Calculated properties

[DFT (r2SCAN)] RbLuS2 (#166): electronic permittivity = 4.57
[DFT (r2SCAN)] AgGe2SbTe4 (#160): density = 6.58 g/cm³, cohesive energy = 2.83 eV/atom
[DFT (r2SCAN)] Na2CdSnS4 (#121): electronic permittivity = 4.11, lowest optical vibration at Γ = 62 cm⁻¹, highest vibration at Γ, with the longitudinal shift = 370 cm⁻¹
[phonons alone in r²SCAN, at 300 K] ScCo2Si2 (I4/mmm): mean free path of electrons at 300 K in r2SCAN = 11.1 nm